Simulation summary

## ZrPdNi2Si4 (space group Pm, #6)
PBEsol results
mean distance from Pd to its 9 nearest neighbours: 2.614 Å